When the vacancy–Zr complex (V_Al–Zr_Al) in wurtzite aluminium nitride [P6₃mc] (charge -2, atom: N with 2 Al at 1.80 Å and 1 Zr at 1.93 Å, 1.9 Å from the defect) is calculated with r2SCAN meta-GGA, the ground-state partial charge on nitrogen from Bader analysis is -2.02 e and the change in N Bader charge relative to the perfect crystal is 0.38 e.